Ca2Ni16Ga (space group R3m) by r2SCAN → magnetisation 0.40 T, spin polarisation at Fermi level -67 %
Y2AgGe (space group P21/m) by r2SCAN → magnetisation 0.10 T, spin polarisation at Fermi level 33 %
K₂CuF₄ (space group Cmce, orthorhombic) by r2SCAN+U → magnetisation 0.11 T
Ni₂Mn₃O₈ (space group Pmn2₁, orthorhombic) by r2SCAN+U → magnetisation 0.45 T